Simulation summary

H$_{6}$IrLi$_{2}$Na [P$\bar{3}$m1] by SevenNet-0 (machine-learned potential) -> frequency of the lowest Γ-point optical mode (negative values denote imaginary frequencies) -230.6 cm⁻¹
GeBiSbTe4, sheet by PBEsol -> computed minimum direct band gap 0.587 eV